According to r2SCAN+U, RbLiCoO3 (space group #63) has a number of electrons in occupied 4p states per Rb atom of 5.9, an occupied Rb 4p band centre relative to the VBM of -9.17 eV, a number of electrons in occupied 3d states per Co atom of 6.9, an occupied Co 3d band centre relative to the VBM of -4.00 eV, a number of electrons in occupied 2p states per O atom of 5.1 and an occupied O 2p band centre relative to the VBM of -2.36 eV. At the r2SCAN+rVV10 level, HgIn6Te4 (space group P-1) shows a C45 of 2.5 GPa, a C46 of 1.9 GPa and a C56 of -1.1 GPa.